Simulation summary

clean InP (110), neutral Zn atom on In's site, 1.47 nm² surface cell; rev-vdW-DF2//r2SCAN+rVV10 (remark: r2SCAN+rVV10 missed its lab check; may include the trapping of the dopant's carrier); segregation energy from the sixth atomic layer to the top atomic layer, negative if favourable -0.01 eV; ΔE_seg from layer 6 to layer 2, negative when the atom prefers layer 2 0.18 eV; segregation energy, 6th atomic layer → 3rd atomic layer (negative = favourable) 0.00 eV; segregation energy from the sixth to the fourth atomic layer, negative if favourable -0.01 eV